{"formula": "amorphous Al2O3 with 7.2 OH per nm²", "case": "reaction O-H* + B2H6 → O-B2H5* + H2, 1.11 nm² cell, gas at 10 Pa", "xc": "transition-state theory on HSE06-D3(BJ)//r2SCAN+rVV10", "remark": "r2SCAN+rVV10 missed its lab check on sticking probabilities; a higher saddle may lie on the way; includes a surface proton's move; one patch of a glass that a learned potential made; other bonds change too; the slab has a lower form", "log10 of the net rate per site in s⁻¹ at 150 °C, ignoring competing reactions": -2.5, "log10 of the net rate per site in s⁻¹ at 250 °C, ignoring competing reactions": -1.9, "log10 of the net rate per site in s⁻¹ at 350 °C, ignoring competing reactions": -1.4, "log10 of the net rate per site in s⁻¹ at 450 °C, ignoring competing reactions": -1.0}
{"formula": "gas-phase reaction CoCp(CO)(py) → CoCp(CO) + pyridine", "case": "py: pyridine", "xc": "a collision-limit estimate on ωB97M-V//PBE0-D3(BJ)", "remark": "not checked against measurements; a ground state's spin is unsure", "upper bound on log10(k∞/s⁻¹) at 200 °C": 10.9, "upper bound on log10(k∞/s⁻¹) at 300 °C": 12.1, "upper bound on log10(k∞/s⁻¹) at 400 °C": 12.9}
{"formula": "methyl-terminated OSG (SiCOH) with Me/Si ≈ 0.67 (Si27C18O45H54 cell)", "case": "reaction Si-O + H2 → Si-H + H-O of one molecule with one Si-O bond, scissile bond 1.63 Å, one site picked for low product energy, Si reaction center bound to 3 O and 1 C, departing O bound to 2 Si at 140° from the scissile bond", "xc": "PBE0-D3(BJ) on r2SCAN+rVV10 geometries", "remark": "the same calculation in r2SCAN+rVV10 missed its lab check on reaction energies; the glass is a bond-switching model", "overall reaction energy from the free gas molecule and guest-free glass to the product (negative if downhill) [eV]": 0.76}
{"formula": "TiN(100) (clean surface)", "case": "reaction Mo(NtBu)2(NMe2)2 → Mo(NtBu)2(NMe2)* + NMe2* (Mo(NtBu)2(NMe2)2 = bis(tert-butylimido)bis(dimethylamido)molybdenum) at a full inhibitor layer of trimethoxy(propyl)silane (bound by Si(nPr)(OMe)3 → SiC5H13O2* + CH3O*; 1.7 per nm²), surface cell area 1.78 nm²", "xc": "r2SCAN+rVV10", "remark": "not checked against measurements; a product has no bond to the surface, and might desorb", "reaction energy before product desorption, relative to the separated reactants [eV]": 0.21}
{"formula": "a 6-atom Mo cluster on monolayer MoS2", "case": "lowest form found, unreacted with the surface", "xc": "HSE06+D3(BJ)//r2SCAN+rVV10", "remark": "the same calculation in r2SCAN+rVV10 missed its lab check", "E_b = [n E_adatom/slab − E_cluster/slab − (n − 1) E_slab]/n [eV]": 1.90, "E_b/n relative to isolated gas-phase atoms (positive = bound) [eV]": 3.37}
{"formula": "GaInO4Zn", "sg": "P2/m", "case": "Cr substitutional on Ga (Cr_Ga), Ga and Zn ordered in rows, charge +2, spin 1/2, about Cs symmetry, nucleus: Cr with 5 O at 1.63 to 2.15 Å, part of the defect and with the most spin", "xc": "HSE06", "remark": "transition-metal guests' couplings missed their lab check; the orbital term is left out, and may be large", "isotropic component of the chromium-53 hyperfine tensor [MHz]": 25.3, "axial part (A∥ − A_iso)/2 of the ⁵³Cr hyperfine tensor [MHz]": 27.0}
{"formula": "slab model of the tetragonal HfO2 (101) surface (P42/nmc, free-standing, 5 cation layers)", "case": "indexed with a = 3.6 Å, b = 3.6 Å, c = 5.2 Å, 2 × (O → 2 F) per 45 Å² surface cell on each side", "xc": "r2SCAN on r2SCAN+rVV10 geometries", "remark": "not checked against measurements", "energy of the parent bulk crystal relative to the bulk monoclinic (P21/c) phase [meV per cation]": 147.5}
{"formula": "pristine W(110)", "case": "HfCl4 adsorbed on a full inhibitor layer of N,N-dimethylaniline (bound by PhNMe2 → C8H10N* + ½ H2; 2.0 per nm²), less one molecule per cell,, surface cell area 1.48 nm², p = 10 Pa", "xc": "transition-state theory on rev-vdW-DF2//r2SCAN+rVV10", "remark": "not checked against measurements; with estimated vibrations", "base-10 logarithm of the equilibrium fractional coverage of the intact adsorbate at 250 °C, without reactions": 0.0}